Computed values

When the formation of Mo(NH)Cl3* and HCl* from Mo(NH)Cl4* and H* on the (001) facet of β-Mo2N terminated by both molybdenum and nitrogen is calculated with harmonic transition-state theory on optB88-vdW//rev-vdW-DF2 (remark: the same calculation in rev-vdW-DF2 missed its lab check on barriers; close to its periodic image, so may depend on the cell's size; only an estimate, as no saddle converged), the log₁₀(k1/s⁻¹), forward step, per site with θ = 1 for each adsorbed reactant, T = 200 °C is -17.9, the log₁₀(k1/s⁻¹), forward step, per site with θ = 1 for each adsorbed reactant, T = 300 °C is -12.1 and the log₁₀(k1/s⁻¹), forward step, per site with θ = 1 for each adsorbed reactant, T = 400 °C is -8.0.